Computed values

At the DFT (PBEsol) level, Ca3Pd7Ag2 (space group C2/m, No. 12) (remark: doubtful: it relaxed to a cell whose proportions differ from the given one's by over 8%) shows a density of states within about 0.4 eV of the Fermi level of 0.478 states/eV per atom. According to DFT (PBEsol), Ce replacing Y (Ce_Y) in ThSi2-type yttrium disilicide (1 in 10) has a density of states within about 0.4 eV of the Fermi level of 0.587 states/eV per atom. At the rev-vdW-DF2 level, TaWMo2Se8 (space group Imm2) shows a density of states within about 0.4 eV of the Fermi level of 0.278 states/eV per atom. According to BEEF-vdW, a neutral Pt vacancy defect (Vac_Pt) (site 2 of 5) in MoCrPt14 (space group P4/mmm, No. 123) (32-atom cell) has a density of states within about 0.4 eV of the Fermi level of 1.151 states/eV per atom, a spin polarisation near the Fermi level of 14.99 %, a net spin moment of the cell of 4.569 μB and a largest spin moment on one atom of 2.700 μB. According to rev-vdW-DF2, Ge substituting for Ga (next to 12 Ga) in AgGa7 (space group Fm-3m) (1 in 28) (remark: doubtful) has a density of states within about 0.4 eV of the Fermi level of 0.427 states/eV per atom. At the HSE06 hybrid DFT level, Th3P4-type La3Se4 shows a density of states within about 0.4 eV of the Fermi level of 0.583 states/eV per atom. At the DFT-LDA level, IrPdGe2 (space group Pmn21) shows a density of states within about 0.4 eV of the Fermi level of 0.251 states/eV per atom. According to HSE06 hybrid DFT, Mo replacing W (Mo_W) (site 2 of 2) in WIrRh2 (space group Amm2, No. 38) (1 in 8) has a density of states within about 0.4 eV of the Fermi level of 0.512 states/eV per atom. According to HSE06 hybrid DFT, Ta6CrGa (space group Pm-3, No. 200) has a density of states within about 0.4 eV of the Fermi level of 0.551 states/eV per atom, a spin polarisation near the Fermi level of -26.26 % and a largest spin moment on one atom of 3.163 μB. At the HSE06 hybrid DFT level, Sc2MoCr (space group P4mm, No. 99) shows a density of states within about 0.4 eV of the Fermi level of 0.582 states/eV per atom. According to AM05, Ta substituting for Hf in Hf2Zn (space group I4/mmm) (1 in 18) has a density of states within about 0.4 eV of the Fermi level of 0.743 states/eV per atom. According to SOGGA11, Zr substituting for Pt in Pt2Si (space group I4/mmm) (1 in 16) has a density of states within about 0.4 eV of the Fermi level of 0.425 states/eV per atom. According to HSE06+D3(BJ), TiMo3S5Se3 (space group Cm, No. 8) has a density of states within about 0.4 eV of the Fermi level of 0.164 states/eV per atom. According to DFT (PBEsol), A15 V3Sb (space group Pm-3n, No. 223) has a density of states within about 0.4 eV of the Fermi level of 0.852 states/eV per atom. According to MS0, a neutral Ag vacancy defect (Vac_Ag) in PtAgCu6 (space group P4/mmm, No. 123) (32-atom cell) has a density of states within about 0.4 eV of the Fermi level of 0.331 states/eV per atom. At the HSE06 hybrid DFT level, a neutral Ti vacancy defect (Vac_Ti) (next to 2 Ag, 7 Al, 3 Cu and 4 Ti) in Ti4AgCu3Al4 (space group Amm2, No. 38) (36-atom cell) shows a density of states within about 0.4 eV of the Fermi level of 0.377 states/eV per atom, a spin polarisation near the Fermi level of 3.23 %, a net spin moment of the cell of 15.47 μB and a largest spin moment on one atom of 1.296 μB.